Computed values

We ran LAK on r2SCAN geometries on an O atom (bonded to 1 In, 1 Ga and 1 Zn at 1.81 to 2.10 Å) in low-density non-crystalline InGaZnO₄ (mass density 5.24 g/cm³) (defect-free, melt-quenched sample 1) (remark: such values missed their lab check; a learned potential made the glass) and found that its electric quadrupole coupling constant C_Q of the O-17 nucleus is 4.88 MHz.